Simulation summary

- gallium telluride (GaTe), sheet, biaxially strained in plane by +6%: WC energy relative to the unstrained cell 51.71 meV/atom, mean in-plane stress, positive in tension 3.397 N/m
- ordered Sn0.125Si0.875C (space group P3m1), (0001) in-plane biaxial strain of +1.6%, no out-of-plane cell relaxation: DFT (PBE) energy relative to the unstrained cell 8.934 meV/atom, mean in-plane stress, positive in tension 7.868 GPa
- rock-salt KI, under uniaxial strain of -1% in the [110] direction: DFT (PBEsol) energy relative to the unstrained cell 0.160 meV/atom, uniaxial stress, positive in tension -0.115 GPa
- rhombohedral Bi (space group R-3m), +1.5% shear strain between [0001] and [11-20]: PET-OMat-S (machine-learned potential) energy relative to the unstrained cell 0.245 meV/atom, shear stress 0.126 GPa
- wurtzite GaN (space group P63mc), +1.5% shear strain between [1-100] and [0001]: PET-OMat-S (machine-learned potential) energy relative to the unstrained cell 0.905 meV/atom, shear stress 1.577 GPa
- zirconium niobium tantalum silicide (ZrNb2TaSi8) (space group C222), (001) in-plane biaxial strain of +3.6%, no out-of-plane cell relaxation: PET-OMAD-S (machine-learned potential) energy relative to the unstrained cell 46.73 meV/atom, mean in-plane stress, positive in tension 12.88 GPa
- W2MoSi6 (space group C222), -3.6% biaxial strain in the (010) plane, other dimensions held: DFT-LDA energy relative to the unstrained cell 71.13 meV/atom, mean in-plane stress, positive in tension -26.09 GPa
- ScPb2TaO6 (space group Pmm2), -3% uniaxial strain along [100], other dimensions held: SevenNet-0 (machine-learned potential) energy relative to the unstrained cell 10.42 meV/atom, uniaxial stress, positive in tension -8.031 GPa
- SiO2 (space group P6222), uniaxial strain ∥ [0001]: +2%, transverse dimensions constant: non-SCC DFTB (tight binding) energy relative to the unstrained cell 3.423 meV/atom, uniaxial stress, positive in tension 4.179 GPa
- intermetallic Co3Cu4Pt (space group P3m1), (0001) in-plane biaxial strain of +2.4%, no out-of-plane cell relaxation: EAM (force field) energy relative to the unstrained cell 14.15 meV/atom, mean in-plane stress, positive in tension 7.500 GPa
- potassium iridium oxide (KIr4O8) (space group I4/m), under uniaxial strain of +1% in the [001] direction: DFT (PBE) energy relative to the unstrained cell 1.282 meV/atom, uniaxial stress, positive in tension 3.435 GPa
- In4Ga3PAs6 (space group R3m), -0.5% uniaxial strain along [0001]: PET-OMat-S (machine-learned potential) energy relative to the unstrained cell 0.206 meV/atom, uniaxial stress, positive in tension -0.486 GPa
- Pt2Mo-type VNi2 (space group Immm), (010) in-plane biaxial strain of +1.5%, no out-of-plane cell relaxation: MEAM (force field) (remark: doubtful: it relaxed to a cell whose proportions differ from the given one's by over 8%) energy relative to the unstrained cell 8.721 meV/atom, mean in-plane stress, positive in tension 7.362 GPa
- indium gallium aluminum nitride (In4GaAlN6) (space group Cm), under uniaxial strain of -1% in the [001] direction: PET-OMAD-S (machine-learned potential) energy relative to the unstrained cell 0.676 meV/atom, uniaxial stress, positive in tension -1.593 GPa
- barium cadmium bismuth fluoride (BaCdBiF) (space group P4/nmm), under uniaxial strain of -2% in the [001] direction: DFT (PBE) energy relative to the unstrained cell 0.908 meV/atom, uniaxial stress, positive in tension -0.511 GPa
- strontium magnesium iridium oxide (Sr2MgIrO6) (space group Fm-3m), under biaxial strain of +2% in the (111) plane: PET-OMat-S (machine-learned potential) energy relative to the unstrained cell 7.209 meV/atom, mean in-plane stress, positive in tension 4.492 GPa
- rutile GeO2, under uniaxial strain of +0.75% in the [001] direction: PET-OMAD-S (machine-learned potential) energy relative to the unstrained cell 0.676 meV/atom, uniaxial stress, positive in tension 3.051 GPa
- barium titanium tin oxide (Ba2TiSnO6) (space group P4/mmm), (001) in-plane biaxial strain of +4.5%, no out-of-plane cell relaxation: DFT (PBE) (remark: doubtful) energy relative to the unstrained cell 51.05 meV/atom
- ordered In0.25Ga0.75N (space group P-4m2), under biaxial strain of +2.4% in the (001) plane: GFN1-xTB (tight binding) energy relative to the unstrained cell 6.346 meV/atom, mean in-plane stress, positive in tension 2.977 GPa
- ordered TiGe0.25Si1.75 (space group C2), uniaxial strain ∥ [001]: +3%, transverse dimensions constant: PET-OMAD-S (machine-learned potential) energy relative to the unstrained cell 13.15 meV/atom, uniaxial stress, positive in tension 9.504 GPa
- WC-type NbN, under biaxial strain of -4.5% in the (0001) plane: PET-MAD-S 1.6 (machine-learned potential) energy relative to the unstrained cell 83.50 meV/atom, mean in-plane stress, positive in tension -28.94 GPa
- YSc2InN4 (space group I-4m2), -1% uniaxial strain along [001]: DFT (PBEsol) energy relative to the unstrained cell 1.202 meV/atom, uniaxial stress, positive in tension -3.034 GPa
- ordered Sn0.25Ge0.75O2 (space group Cmmm), under uniaxial strain of +2.4% in the [010] direction: PET-OMat-S (machine-learned potential) energy relative to the unstrained cell 6.084 meV/atom, uniaxial stress, positive in tension 7.496 GPa
- zinc indium sulfide (Zn3In2S6) (space group P3m1), under biaxial strain of +3.6% in the (0001) plane: r²SCAN+D4 energy relative to the unstrained cell 19.16 meV/atom, mean in-plane stress, positive in tension 3.642 GPa
- cadmium zinc gallium oxide (CdZnGa4O8) (space group C2/m), under biaxial strain of +0.5% in the (001) plane: DFT (PBE) energy relative to the unstrained cell 0.443 meV/atom, mean in-plane stress, positive in tension 1.469 GPa
- zinc-blende InP (space group F-43m), (001) in-plane biaxial strain of +3%, no out-of-plane cell relaxation: CHGNet 0.3.0 (machine-learned potential) energy relative to the unstrained cell 14.02 meV/atom, mean in-plane stress, positive in tension 2.574 GPa
- CdZnTe2 (space group P-4m2), -1% biaxial strain in the (001) plane: SevenNet-0 (machine-learned potential) energy relative to the unstrained cell 0.608 meV/atom, mean in-plane stress, positive in tension -0.328 GPa
- TiSiC2 (space group P3m1), under biaxial strain of +3.6% in the (0001) plane: PET-OMAD-S+D3(BJ) (machine-learned potential) energy relative to the unstrained cell 30.61 meV/atom, mean in-plane stress, positive in tension 11.35 GPa
- intermetallic Ni3Cu3Sn2 (space group Pmm2), under uniaxial strain of -0.5% in the [001] direction: MACE-MPA-0 (machine-learned potential) energy relative to the unstrained cell 0.122 meV/atom, uniaxial stress, positive in tension -0.568 GPa
- mercury telluride (HgTe) (space group P3221), under uniaxial strain of -2.25% in the [1-100] direction: DFT (PBEsol) energy relative to the unstrained cell 1.630 meV/atom, uniaxial stress, positive in tension -0.768 GPa
- barium zirconium lead oxide (Ba2ZrPbO6) (space group P4/mmm), under uniaxial strain of -1.5% in the [001] direction: PET-OMAD-S+D3(BJ) (machine-learned potential) energy relative to the unstrained cell 2.682 meV/atom, uniaxial stress, positive in tension -3.932 GPa
- hafnium zirconium titanium nitride (HfZrTi4N6) (space group C2/m), under uniaxial strain of +1.6% in the [001] direction: SevenNet-0 (machine-learned potential) energy relative to the unstrained cell 1.993 meV/atom, uniaxial stress, positive in tension 3.870 GPa